MACE-MPA-0 (machine-learned potential) predicts that VSnPtSe6 in P3m1 (remark: doubtful: it includes the strain energy of another functional's geometry) has a formation energy from the elements of -0.42 eV per atom.